Relaxed structures from a DFT study of interstitial O near the interface of Si2N2O on Si(001)

They can include metastable forms and reference structures, such as a clean host or a free molecule. Learned potentials proposed many of the starting structures, and made any amorphous part.

A periodic cell (H8N50O25Si161), relaxed in r2SCAN:
244
Lattice="11.5491 0 0 0 11.5491 0 -0.0578 0.2343 28.0609" pbc="T T T"
O 7.351 7.447 0.07
N 11.416 0.156 0.213
Si 9.567 3.963 0.668
Si 5.897 7.606 0.845
Si 6.619 11.459 0.753
N 3.874 3.066 0.879
Si 1.338 7.64 0.876
Si 9.772 0.08 1.026
Si 1.466 0.2 0.965
Si 10.464 7.763 1.006
Si 2.255 3.723 1.138
Si 5.448 3.65 1.15
Si 9.606 5.844 2.106
Si 5.994 9.594 2.116
Si 1.934 9.66 2.051
Si 9.636 2.078 2.229
Si 1.887 5.786 2.227
Si 6.028 1.715 2.275
Si 5.684 5.726 2.253
Si 9.793 9.64 2.271
Si 1.776 1.911 2.531
Si 3.929 9.673 3.397
Si 3.933 1.804 3.541
Si 7.695 5.82 3.523
Si 11.493 5.692 3.569
Si 3.797 5.819 3.616
Si 7.826 9.573 3.591
Si 0.13 9.669 3.632
Si 7.825 1.916 3.691
Si 11.415 1.967 3.77
Si 3.876 3.808 4.862
Si 7.728 3.905 4.927
Si 0.021 7.682 4.911
Si 3.866 7.787 4.886
Si 3.89 11.5 4.932
Si 11.515 3.89 5.05
Si 7.721 7.686 4.969
Si 7.784 11.508 4.972
Si 0.004 11.55 5.033
Si 5.778 3.897 6.249
Si 1.967 3.853 6.266
Si 1.948 7.734 6.276
Si 5.771 7.746 6.295
Si 9.654 7.707 6.319
Si 5.815 11.549 6.284
Si 1.967 11.568 6.312
Si 9.592 3.905 6.356
Si 9.646 11.522 6.387
Si 5.783 1.972 7.607
Si 1.966 5.783 7.616
Si 5.76 5.799 7.641
Si 1.945 1.96 7.651
Si 9.614 1.958 7.671
Si 9.624 5.804 7.709
Si 9.627 9.617 7.724
Si 1.923 9.651 7.666
Si 5.782 9.666 7.674
Si 0.005 1.979 9.002
Si 3.866 2.003 8.99
Si 7.679 1.986 9.003
Si 0.042 5.776 8.997
Si 3.845 5.794 9.016
Si 7.674 5.807 9.027
Si 3.85 9.69 9.029
Si 0.018 9.656 9.052
Si 7.682 9.678 9.055
Si 0.025 7.693 10.344
Si 3.839 7.732 10.337
Si 3.844 0.113 10.362
Si 7.67 0.1 10.386
Si 0.008 3.878 10.406
Si 3.829 3.886 10.417
Si 7.676 3.88 10.408
Si 7.662 7.735 10.359
Si -0.005 11.627 10.37
Si 9.62 7.719 11.642
Si 9.611 0.106 11.717
Si 1.922 0.166 11.722
Si 5.738 7.717 11.701
Si 1.933 7.753 11.705
Si 5.741 0.134 11.752
Si 1.904 3.896 11.818
Si 5.747 3.878 11.784
Si 9.617 3.888 11.764
Si 1.901 9.748 12.95
Si 9.608 9.661 12.934
Si 5.704 9.685 12.951
Si 5.758 5.814 13.105
Si 1.92 5.871 13.12
Si 9.566 5.856 13.062
Si 5.727 2.014 13.244
Si 9.647 1.982 13.177
Si 1.889 2.001 13.261
Si 7.65 9.559 14.197
Si 3.791 9.729 14.297
Si -0.023 9.864 14.255
Si 11.479 6.019 14.383
Si 7.725 1.952 14.535
Si 3.861 5.825 14.489
Si 7.67 5.778 14.483
Si 3.795 2.005 14.691
Si 11.507 2.062 14.682
Si 11.482 8.046 15.64
Si 7.636 11.381 15.595
Si 3.784 7.846 15.672
Si 7.552 7.767 15.721
Si -0.031 4.218 15.838
Si 7.801 3.895 15.932
Si 3.806 11.46 15.877
Si 11.41 11.526 15.931
Si 3.817 4.034 16.054
Si 9.5 8.279 16.88
Si 5.828 10.704 16.91
Si 1.848 7.957 16.986
Si 5.614 8.188 17.07
Si 1.804 4.705 17.239
Si 1.826 11.13 17.189
Si 9.332 11.156 17.173
Si 5.867 3.679 17.253
Si 9.718 4.45 17.338
N 1.696 6.394 17.908
O 9.223 1.039 18.021
N 1.888 9.5 17.955
N 9.053 9.63 18.056
N 6.012 2.204 18.303
H 10.054 3.413 18.342
O 1.541 3.56 18.414
Si 9.704 6.646 18.421
O 5.244 7.26 18.428
N 1.949 0.681 18.534
Si 6.107 0.503 18.749
N 6.233 4.694 18.673
N 8.209 7.202 19.097
Si 1.688 2.216 19.29
Si 5.439 5.995 19.443
Si 8.771 1.453 19.51
Si 1.081 6.742 19.492
N 10.989 7.196 19.528
Si 8.25 8.899 19.49
Si 6.555 3.264 19.558
N 4.813 11.246 19.638
Si 3.278 0.38 19.715
Si 1.629 9.547 19.664
N 7.429 0.483 19.916
H 7.871 6.708 19.916
N 3.283 2.086 19.981
N 8.159 3.013 20.002
O 6.765 9.421 19.976
O 0.058 9.748 20.034
N 4.032 5.144 20.05
N 2.095 7.99 20.286
O 10.007 1.087 20.492
N 1.25 5.453 20.525
N 2.457 10.714 20.627
N 0.613 2.526 20.674
Si 4.016 3.443 20.662
Si 10.816 8.481 20.694
O 6.203 6.513 20.83
Si 5.474 10.074 20.808
O 5.597 3.136 20.901
N 9.201 8.856 20.938
Si 2.838 5.563 21.179
Si 0.909 4.058 21.344
N 4.682 8.644 21.463
Si 7.446 0.37 21.648
Si 10.781 2.009 21.572
Si 8.389 3.282 21.708
O 10.017 3.477 21.716
N 2.744 3.91 21.77
Si 3.023 8.192 21.798
H 7.685 4.481 22.138
Si 5.887 7.51 22.108
O 11.498 8.183 22.14
N 5.962 11.217 22.056
Si 2.368 10.845 22.313
N 8.67 11.013 22.388
N 7.998 1.807 22.537
N 2.98 6.609 22.487
Si 8.675 9.326 22.5
N 7.146 8.529 22.736
O 3.569 0.219 22.775
O 1.062 11.569 22.876
N 0.636 4.284 23.019
N 2.5 9.301 22.981
N 10.717 1.469 23.24
Si 5.068 0.402 23.317
Si 2.187 3.761 23.414
Si 9.097 0.747 23.466
N 5.372 6.465 23.453
N 5.053 2.108 23.588
H 5.915 2.638 23.559
Si 11.078 7.997 23.711
H 6.799 8.798 23.659
O 7.902 6.086 23.82
N 10.52 6.421 23.855
N 9.742 9.109 23.904
Si 0.769 1.187 23.982
Si 3.791 6.068 23.964
N 2.182 2.228 24.06
N 3.506 4.381 24.267
Si 11.286 4.953 24.305
Si 3.821 2.692 24.641
Si 6.512 6.018 24.618
Si 2.088 9.323 24.655
Si 9.191 5.905 24.752
N 0.864 8.099 24.807
N 9.777 4.306 24.901
H 1.556 10.615 24.946
N 5.335 11.405 24.907
N 8.54 11.575 24.956
H 5.147 10.459 25.211
O 6.5 4.54 25.298
Si 9.259 10.038 25.29
N 3.251 6.793 25.396
O 0.652 0.764 25.533
N 0.805 5.347 25.603
O 6.441 7.205 25.734
Si 1.522 6.842 25.819
O 3.345 9.311 25.758
O 8.146 9.205 26.143
Si 5.473 1.017 26.162
N 6.918 1.978 26.172
N 4.174 2.16 26.209
O 8.917 6.675 26.169
O 10.505 10.479 26.244
Si 8.302 0.988 26.443
N 9.843 1.696 26.427
Si 9.996 3.418 26.395
Si 11.037 0.461 26.599
Si 6.983 3.657 26.632
Si 0.601 3.936 26.629
Si 7.735 7.711 26.583
Si 3.501 7.945 26.659
N 8.508 3.884 27.308
N 1.946 7.565 27.35
N 1.969 3.563 27.495
O 5.507 11.703 27.546
Si 3.187 2.386 27.58
O 5.922 4.19 27.706
O 4.675 8.017 27.743
H 9.994 8.135 27.657
N 10.905 4.219 27.776
O 2.558 0.896 27.916
N 8.194 0.252 28.055

A periodic cell (H16N100O51Si322), relaxed in HSE06:
489
Lattice="11.5491 11.5491 0 -11.5491 11.5491 0 -0.0578 0.2343 28.0609" pbc="T T T"
O -4.218 7.484 0.091
O 7.362 7.466 0.072
N -0.194 0.199 0.159
N -0.177 11.714 0.206
N -8.003 14.865 0.352
Si -2.003 15.465 0.633
Si -5.004 11.482 0.686
Si 6.611 11.476 0.736
Si -2.02 3.898 0.754
Si 5.908 7.613 0.843
Si -5.673 7.627 0.861
Si 1.375 7.724 0.926
Si -10.138 11.843 0.883
Si -6.399 15.227 0.909
Si 1.349 19.256 0.868
Si -1.057 7.787 1.027
Si -1.828 11.636 1
Si 9.744 11.626 0.988
Si 1.412 11.796 0.967
N 3.855 14.592 0.957
Si -1.082 19.325 1.005
Si 2.12 3.986 1.144
Si 5.424 15.201 1.204
Si 2.27 15.301 1.209
Si -9.639 9.749 2.023
Si -1.894 5.852 2.119
Si -5.588 9.633 2.101
Si 5.992 9.611 2.111
Si 1.921 9.738 2.085
Si -5.7 13.349 2.119
Si -1.927 17.377 2.069
Si 5.609 5.693 2.175
Si -1.971 13.624 2.217
Si 1.896 17.396 2.237
Si -1.951 2.033 2.273
Si -1.777 9.662 2.271
Si 6.014 13.258 2.296
Si 5.686 17.294 2.272
Si -1.767 21.202 2.26
Si 1.726 2.042 2.41
Si 1.946 5.941 2.375
Si 1.727 13.484 2.554
Si -7.647 9.719 3.375
Si 3.933 9.721 3.407
Si -3.889 17.341 3.444
Si -3.838 5.822 3.519
Si -7.7 13.435 3.487
Si 3.905 13.372 3.541
Si -0.042 5.747 3.619
Si -3.754 9.597 3.572
Si 7.818 9.589 3.585
Si 0.104 9.712 3.642
Si -3.87 13.528 3.575
Si -0.058 17.268 3.56
Si 3.8 17.401 3.632
Si 0.12 21.26 3.615
Si 3.856 5.902 3.689
Si 7.792 13.466 3.727
Si -0.123 2.014 3.753
Si -0.194 13.54 3.775
Si -3.828 3.919 4.94
Si 0.003 7.735 4.938
Si -7.697 7.831 4.879
Si 3.893 7.861 4.929
Si 3.88 11.533 4.949
Si -7.699 11.56 4.882
Si -3.824 11.569 4.901
Si -7.69 15.403 4.867
Si 3.862 15.378 4.862
Si -3.855 15.467 4.893
Si -3.843 19.221 4.918
Si 0.011 19.263 4.892
Si -3.832 7.707 4.952
Si 7.772 11.507 4.991
Si -11.549 11.589 5.016
Si -0.025 11.584 5.043
Si -0.051 15.466 5.044
Si -0.04 3.918 5.063
Si -5.769 11.59 6.245
Si -5.782 15.463 6.245
Si 1.96 3.876 6.277
Si -1.917 7.74 6.327
Si -5.787 7.766 6.279
Si 1.947 7.763 6.283
Si 5.795 7.777 6.309
Si -9.594 11.598 6.299
Si -1.96 11.567 6.349
Si 1.946 11.589 6.314
Si 5.805 11.566 6.298
Si 1.951 15.415 6.262
Si -1.985 15.469 6.332
Si 5.766 15.464 6.252
Si -1.914 19.265 6.288
Si 1.934 19.304 6.265
Si -1.965 3.921 6.367
Si 9.645 11.547 6.382
Si 1.957 5.807 7.62
Si -5.781 9.696 7.644
Si -5.773 13.538 7.603
Si 5.778 13.539 7.615
Si 1.954 17.349 7.606
Si -5.794 17.366 7.639
Si 5.748 17.369 7.636
Si -1.938 5.828 7.71
Si -1.956 9.661 7.707
Si 1.912 9.673 7.671
Si 5.79 9.686 7.691
Si -9.608 13.527 7.653
Si -1.953 13.529 7.661
Si 1.936 13.526 7.652
Si 9.608 13.521 7.68
Si -1.943 17.368 7.689
Si -1.93 21.177 7.706
Si 1.917 21.222 7.651
Si 0.003 1.991 9.004
Si -3.888 5.821 9.027
Si 0.032 5.79 8.995
Si 3.841 5.805 9.015
Si -7.705 9.704 9.012
Si -3.89 9.701 9.046
Si -0.005 9.677 9.036
Si 3.845 9.699 9.028
Si -3.878 13.545 9.005
Si -0.008 13.537 8.994
Si 7.674 13.545 9.012
Si -7.685 13.562 8.99
Si 3.859 13.562 8.991
Si 0.027 17.333 8.98
Si -3.881 17.368 9.025
Si 3.834 17.355 9.01
Si 0.012 21.216 9.035
Si 7.689 9.697 9.063
Si 0.014 7.71 10.334
Si 3.833 7.74 10.336
Si 0.022 19.252 10.328
Si 3.835 19.296 10.325
Si 0.005 3.89 10.406
Si -3.897 7.753 10.355
Si -11.555 11.633 10.364
Si -0.01 11.635 10.366
Si -7.703 11.667 10.359
Si -3.883 11.657 10.392
Si 3.842 11.668 10.362
Si 7.669 11.658 10.399
Si -7.723 15.444 10.415
Si -3.879 15.44 10.407
Si 0.001 15.436 10.395
Si 3.823 15.446 10.412
Si 7.67 15.442 10.411
Si -3.89 19.296 10.361
Si -1.934 7.717 11.637
Si -1.925 19.277 11.634
Si -5.819 7.728 11.698
Si 5.731 7.72 11.702
Si 1.926 7.752 11.699
Si -1.935 11.646 11.719
Si -9.627 11.717 11.716
Si 1.918 11.71 11.719
Si 9.616 11.663 11.717
Si 1.93 19.307 11.693
Si -1.934 3.892 11.763
Si 1.903 3.897 11.817
Si -5.81 11.684 11.758
Si 5.733 11.678 11.759
Si -5.807 15.432 11.785
Si -1.932 15.438 11.757
Si 1.899 15.445 11.81
Si 5.739 15.43 11.782
Si -1.927 9.647 12.94
Si -9.646 9.75 12.945
Si 1.907 9.74 12.948
Si -1.934 21.217 12.933
Si -5.842 9.687 12.967
Si 5.694 9.679 12.966
Si -1.977 17.41 13.047
Si -1.98 5.855 13.066
Si 1.92 5.869 13.12
Si -5.805 17.367 13.109
Si 1.922 17.423 13.106
Si 5.755 17.37 13.098
Si -1.9 1.986 13.177
Si -1.897 13.526 13.169
Si -5.825 13.564 13.245
Si 5.721 13.561 13.243
Si -9.659 13.548 13.26
Si 1.888 13.544 13.254
Si -3.883 9.542 14.201
Si 7.655 9.565 14.189
Si -7.765 9.73 14.307
Si 3.779 9.694 14.321
Si -0.004 9.823 14.266
Si -0.015 21.42 14.257
Si -0.062 5.996 14.392
Si -0.064 17.568 14.369
Si -3.884 5.776 14.474
Si 3.851 5.809 14.506
Si -3.819 13.494 14.52
Si 7.721 13.499 14.526
Si -3.876 17.338 14.457
Si 3.86 17.369 14.481
Si -0.039 2.059 14.683
Si 3.789 13.534 14.69
Si -7.755 13.55 14.697
Si -0.038 13.592 14.677
Si -3.897 11.369 15.584
Si 7.636 11.381 15.591
Si -0.059 19.594 15.629
Si -3.964 7.752 15.732
Si 3.764 7.813 15.716
Si 7.567 7.774 15.704
Si -0.032 8.005 15.665
Si 3.789 19.389 15.671
Si -0.021 15.76 15.818
Si -3.755 3.892 15.92
Si -0.012 4.199 15.856
Si 3.802 11.433 15.887
Si -7.754 11.461 15.892
Si -0.117 11.49 15.924
Si -3.745 15.453 15.89
Si -0.132 23.079 15.939
Si 3.821 15.568 16.042
Si 3.8 4.016 16.08
Si -2.008 8.229 16.905
Si -5.715 10.692 16.883
Si 5.835 10.697 16.914
Si -2.041 19.838 16.869
Si 1.85 19.502 16.982
Si 1.841 7.869 17.083
Si -5.917 8.174 17.058
Si 5.636 8.187 17.055
Si -2.19 11.12 17.154
Si 1.834 11.075 17.213
Si -9.731 11.158 17.238
Si 9.335 11.163 17.168
Si -5.664 15.234 17.224
Si 1.809 16.236 17.228
Si -1.836 4.43 17.322
Si 1.79 4.657 17.326
Si 5.87 15.203 17.254
Si -1.833 16.013 17.294
N 1.695 17.928 17.89
N 1.888 21.046 17.945
N 1.677 6.314 18.03
N 1.894 9.446 17.983
N -2.463 9.597 18.04
N 9.064 9.633 18.04
O -2.264 12.554 17.997
O 9.219 12.582 18.024
N -5.48 13.753 18.25
H -1.528 3.37 18.304
N 6.029 13.739 18.307
H -1.509 14.967 18.287
O -6.285 7.238 18.41
O 5.311 7.265 18.413
O 1.55 15.075 18.387
Si -1.833 18.202 18.399
O 1.483 3.522 18.489
Si -1.799 6.592 18.46
N 1.96 12.199 18.534
N -9.62 12.239 18.602
N -5.25 16.248 18.626
Si -5.415 12.054 18.707
N 6.227 16.221 18.664
Si 6.125 12.04 18.767
N -3.31 7.168 19.082
N -3.324 18.756 19.075
Si 1.701 13.743 19.282
Si 1.717 2.234 19.43
Si 5.494 5.991 19.423
Si 5.436 17.521 19.429
Si -3.265 8.863 19.468
Si 8.268 8.899 19.477
Si -2.734 12.978 19.476
Si 8.798 13.03 19.514
Si -4.919 14.812 19.497
Si 1.086 18.268 19.477
N -0.549 18.736 19.51
N -0.547 7.043 19.639
N -6.707 11.229 19.583
Si 6.56 14.801 19.564
Si 1.103 6.567 19.684
Si 1.63 9.467 19.689
N 4.83 11.234 19.658
Si -8.237 11.925 19.703
Si 3.281 11.894 19.717
Si 1.653 21.073 19.654
H -3.68 6.683 19.892
O -4.754 9.39 19.921
N -4.088 12.019 19.863
N 7.458 12.047 19.923
N -3.318 14.546 19.949
H -3.664 18.268 19.896
N 4.102 5.152 20.002
O 6.792 9.441 19.96
O 0.052 9.649 20.026
N -8.188 13.627 19.971
N 3.292 13.607 19.966
N 8.168 14.58 20.01
N 4.023 16.672 20.028
O 0.089 21.277 20.043
N 2.09 7.927 20.343
N 2.11 19.507 20.265
O 10.091 12.76 20.448
O -1.513 12.598 20.472
N 1.245 16.976 20.51
N -9.017 10.659 20.602
N 2.449 10.672 20.617
Si 4.013 14.974 20.638
Si -0.725 8.395 20.717
Si -6.052 10.035 20.732
N 0.632 14.057 20.667
Si -7.436 14.988 20.667
Si -0.714 20.012 20.687
N 1.335 5.331 20.788
O -5.341 6.469 20.819
O 6.247 6.512 20.824
Si 5.504 10.058 20.823
O -5.845 14.684 20.838
N 0.789 2.517 20.939
N -2.338 8.81 20.931
O 5.591 14.674 20.897
N -2.332 20.382 20.924
Si 2.991 5.499 21.248
Si 2.831 17.083 21.162
N -6.836 8.606 21.411
Si 0.877 15.598 21.354
N 4.702 8.631 21.466
Si -0.724 2.096 21.597
Si -4.073 11.89 21.586
Si 7.471 11.911 21.646
Si -0.743 13.516 21.553
Si -3.117 14.806 21.66
Si 8.406 14.825 21.717
O -1.487 14.996 21.691
O -1.534 3.518 21.791
Si 1.336 3.919 21.797
Si 3.05 8.161 21.816
N 2.749 15.437 21.754
Si 3.056 19.712 21.759
N 3.052 3.904 21.879
N -5.544 11.146 21.978
Si -5.654 7.475 22.088
Si 5.886 7.478 22.113
N 5.991 11.212 22.071
H -3.804 16.011 22.106
O -0.047 19.71 22.135
H -3.897 4.44 22.16
O -0.064 8.163 22.184
Si -9.137 10.795 22.279
Si 2.378 10.834 22.302
N -2.87 10.983 22.357
N 8.704 10.994 22.359
N 3.05 6.609 22.52
Si -2.875 9.301 22.48
Si 8.681 9.304 22.481
N -3.519 13.325 22.477
N 8.027 13.337 22.53
N 3.003 18.135 22.459
N -4.381 8.464 22.734
N 7.128 8.548 22.708
O 3.596 11.766 22.707
O -10.48 11.46 22.818
O -7.945 11.718 22.761
O 1.087 11.56 22.89
N -8.987 9.259 22.956
N 2.526 9.296 22.978
N 0.65 15.832 23.032
N -0.803 1.443 23.214
Si -6.421 11.878 23.23
N -0.823 12.98 23.218
Si 5.069 11.953 23.309
N 0.795 4.273 23.443
Si -2.442 12.271 23.426
Si 9.139 12.278 23.427
N -6.389 13.59 23.375
H -5.509 14.084 23.424
Si 2.192 15.271 23.384
N -6.177 6.446 23.457
N 5.372 6.407 23.465
H -4.737 8.743 23.647
H 6.73 8.929 23.565
N 5.065 13.65 23.63
H 5.914 14.191 23.56
Si -0.477 8.054 23.749
Si -0.458 19.521 23.706
O -3.624 17.725 23.805
Si 0.812 1.107 23.881
O -3.639 5.995 23.895
N -1.826 9.126 23.908
N -0.96 17.933 23.89
N -1.815 20.625 23.895
Si 3.775 5.986 23.992
N -1.052 6.485 23.964
Si 0.77 12.73 23.995
N -9.356 13.698 23.952
N 2.212 13.738 24.044
Si 3.772 17.608 23.955
Si -7.68 14.164 24.299
N 3.476 15.923 24.274
N 3.493 4.327 24.439
Si -0.246 5.096 24.442
Si -0.26 16.376 24.405
Si -5.06 6 24.639
Si 2.152 9.346 24.643
Si 3.808 14.237 24.65
Si -5.006 17.553 24.599
Si 2.154 20.895 24.621
Si 1.889 3.699 24.679
Si -2.338 17.506 24.735
Si -2.367 5.916 24.848
N 0.862 8.178 24.837
N -6.121 11.364 24.82
N 0.871 19.736 24.8
H -9.825 10.683 24.902
N 5.284 11.407 24.913
N -3.019 11.576 24.924
N 8.532 11.565 24.918
N -1.874 15.892 24.907
N -1.68 4.342 25.046
H 1.697 10.662 24.951
H -6.334 10.426 25.129
H 5.049 10.474 25.224
O -4.962 16.059 25.226
Si -2.332 10.044 25.281
Si 9.227 10.016 25.262
O 6.446 16.084 25.347
N 3.203 6.789 25.412
O -10.978 12.275 25.44
N 3.23 18.363 25.381
O 0.623 12.214 25.519
O 0.114 14.779 25.475
O -5.125 7.191 25.747
O -8.141 9.316 25.731
O 3.421 9.295 25.731
N 0.743 17.043 25.702
O 6.431 7.144 25.763
Si 1.507 18.499 25.816
N 0.686 5.504 25.877
Si 1.511 6.967 25.878
N -7.412 13.624 25.956
O -3.448 9.201 26.12
O 8.096 9.205 26.111
Si -6.105 12.54 26.069
N -4.66 13.508 26.136
Si 5.433 12.573 26.155
N 6.889 13.527 26.173
N 4.15 13.737 26.237
O -2.62 18.26 26.167
N 1.653 3.231 26.342
O -2.671 6.673 26.251
O -1.116 10.46 26.281
N 9.809 13.281 26.341
Si -1.638 14.942 26.329
O -1.108 22.031 26.25
Si -3.28 12.526 26.414
Si 8.276 12.524 26.388
N -1.739 13.226 26.409
Si -1.772 3.423 26.476
Si 10.992 12.013 26.536
Si -3.856 7.728 26.603
Si -0.55 11.985 26.585
Si -4.588 15.185 26.576
Si -3.829 19.256 26.573
Si 3.519 19.511 26.642
Si 3.54 7.947 26.653
Si 6.884 15.191 26.67
Si 0.671 15.696 26.728
Si -8.585 13.971 27.143
Si 0.82 4.399 27.272
N -3.087 15.388 27.311
N 1.958 19.198 27.346
N -3.151 3.886 27.399
N 1.981 7.66 27.396
O -6.085 11.679 27.463
O 5.481 11.726 27.55
Si 3.172 13.97 27.615
N 1.988 15.191 27.556
O -5.682 15.755 27.592
N -0.738 3.971 27.72
O -6.877 7.998 27.747
O 4.704 8.033 27.736
H -1.525 8.131 27.675
N -0.699 15.633 27.675
O 5.833 15.728 27.737
H -1.549 19.707 27.657
O -9.121 12.551 27.786
O 2.499 12.5 27.922
N -3.408 11.81 28.037
N 8.181 11.826 28.02
